Computed values

Compound  Space group  Theory  Result
Ge2Pt  Fm-3m  HSE06  highest Gamma-point phonon wavenumber of the calculated cell 226.8 cm⁻¹
ordered Hf1.25Zr0.75O  Cm  SevenNet-0 (machine-learned potential)  highest Gamma-point phonon wavenumber of the calculated cell 646.1 cm⁻¹; energy of mixing ΔE_mix (reference states: Zr2O and Hf2O, both in space group Pnnm) -15.03 meV atom⁻¹
BiGa3NP  P1  PET-OMat-S (machine-learned potential)  highest Gamma-point phonon wavenumber of the calculated cell 510.0 cm⁻¹
AlVZn2  C2/m  PET-OMat-S (machine-learned potential)  highest Gamma-point phonon wavenumber of the calculated cell 319.9 cm⁻¹
SrAuZn2Si  Fmm2  PET-OMat-S (machine-learned potential)  highest Gamma-point phonon wavenumber of the calculated cell 284.4 cm⁻¹; energy of mixing ΔE_mix (reference states: SrAuZn3 and SrAuSi3, both in space group I4mm) -54.36 meV atom⁻¹
MgAgGaS3  Cm  HSE06  highest Gamma-point phonon wavenumber of the calculated cell 394.8 cm⁻¹
Ge2PbSi4Sn5  P1  r2SCAN  highest Gamma-point phonon wavenumber of the calculated cell 380.4 cm⁻¹; energy of mixing ΔE_mix (reference states: Sn3Si2Ge and Pb3Si2Ge, both in space group Imm2) 7.669 meV atom⁻¹
AgSe2Y  C2/m  HSE06  highest Gamma-point phonon wavenumber of the calculated cell 203.4 cm⁻¹